First-principles data

| formula | symmetry | method | result |
|---|---|---|---|
| tetragonal In4La9 | I4/m | r2SCAN meta-GGA | average La Bader charge 0.79 e; average In Bader charge -1.76 e |
| FeRu2Ir | Pnma | r2SCAN meta-GGA | average Fe Bader charge 0.52 e; average Ru Bader charge -0.03 e; average Ir Bader charge -0.45 e |
| triclinic Rb3YI6O18 | P-1 | r2SCAN meta-GGA | average Rb Bader charge 0.89 e; average Y Bader charge 2.33 e; average I Bader charge 2.70 e; average O Bader charge -1.18 e |
| tetragonal Al2Cu5Ni | P4/mmm | r2SCAN meta-GGA | average Ni Bader charge -0.81 e; average Cu Bader charge -0.53 e; average Al Bader charge 1.73 e |
| RbScCl4 | Pbcn | r2SCAN+rVV10 | average Rb Bader charge 0.89 e; average Sc Bader charge 2.02 e; average Cl Bader charge -0.73 e |
| Rh2In3 | P-3m1 | r2SCAN meta-GGA | average Rh Bader charge -0.82 e; average In Bader charge 0.54 e |
| monoclinic SbNH3F6 | C2/c | r2SCAN+rVV10 | average Sb Bader charge 3.42 e; average N Bader charge -0.78 e; average H Bader charge 0.56 e; average F Bader charge -0.72 e |
| B2 W0.5Mo0.5 | Pm-3m | r2SCAN meta-GGA | average W Bader charge -0.06 e; average Mo Bader charge 0.06 e |
| monoclinic C14H8O3 | C2/c | r2SCAN+rVV10 | average C Bader charge 0.21 e; average H Bader charge 0.08 e; average O Bader charge -1.18 e |
| FeRh4Cu | P4/mmm | r2SCAN meta-GGA | average Fe Bader charge 0.60 e; average Rh Bader charge -0.20 e; average Cu Bader charge 0.19 e |
| trigonal AlY2F9 | P-3m1 | r2SCAN meta-GGA | average Y Bader charge 2.44 e; average Al Bader charge 2.65 e; average F Bader charge -0.84 e |
| hexagonal CoGd6Te2 | P-62m | r2SCAN+rVV10 | average Gd Bader charge 0.90 e; average Co Bader charge -2.09 e; average Te Bader charge -1.66 e |
| orthorhombic CuCa2Ge3 | Pmm2 | r2SCAN meta-GGA | average Ca Bader charge 1.41 e; average Cu Bader charge -0.45 e; average Ge Bader charge -0.79 e |
| orthorhombic AlPd4La | Cmmm | r2SCAN meta-GGA | average La Bader charge 1.64 e; average Pd Bader charge -0.83 e; average Al Bader charge 1.69 e |
| rhombohedral Sn3CaI8 | R-3m | r2SCAN+rVV10 | average Ca Bader charge 1.52 e; average Sn Bader charge 0.96 e; average I Bader charge -0.55 e |
| Zr4N5 | C2/m | r2SCAN meta-GGA | average Zr Bader charge 2.26 e; average N Bader charge -1.81 e |
| C11H7Co2N3O7 | P-1 | r2SCAN+rVV10 | average Co Bader charge 1.43 e; average C Bader charge 0.65 e; average O Bader charge -1.26 e; average N Bader charge -1.00 e; average H Bader charge 0.25 e |
| trigonal Zn2Tl3KF8 | P-3m1 | r2SCAN meta-GGA | average K Bader charge 0.88 e; average Tl Bader charge 0.87 e; average Zn Bader charge 1.44 e; average F Bader charge -0.80 e |
| triclinic C8H8ClNO6 | P-1 | r2SCAN+rVV10 | average C Bader charge 0.33 e; average H Bader charge 0.25 e; average O Bader charge -1.11 e; average N Bader charge -1.34 e; average Cl Bader charge 3.31 e |
| triclinic Sr2NiSe3O9 | P-1 | r2SCAN+U | average Sr Bader charge 1.70 e; average Ni Bader charge 1.38 e; average Se Bader charge 2.02 e; average O Bader charge -1.20 e |
| Ba8Pd2Pt | C2/m | r2SCAN meta-GGA | average Ba Bader charge 0.71 e; average Pd Bader charge -1.86 e; average Pt Bader charge -1.98 e |
| tetragonal Ga2Rh4MnCr | P4/mmm | r2SCAN meta-GGA | average Cr Bader charge 1.00 e; average Mn Bader charge 0.87 e; average Rh Bader charge -0.73 e; average Ga Bader charge 0.53 e |
| monoclinic C14H14CdN4S2 | P21/c | r2SCAN+rVV10 | average Cd Bader charge 1.26 e; average C Bader charge 0.21 e; average N Bader charge -1.38 e; average H Bader charge 0.06 e; average S Bader charge 0.17 e |
| tetragonal MgCa4Sr4 | I4/mmm | r2SCAN meta-GGA | average Sr Bader charge 0.87 e; average Ca Bader charge -0.32 e; average Mg Bader charge -2.18 e |